Calculated properties

Calculations on YNbSi [P4/nmm] with DFT-PBEsol yield a density of states within about 0.2 eV of the Fermi level of 1.029 states/eV per atom, an elastic constant C11 of 123.2 GPa, an elastic constant C12 of 139.3 GPa, an elastic constant C13 of 68.73 GPa, an elastic constant C33 of 191.4 GPa and an elastic constant C44 of 65.46 GPa.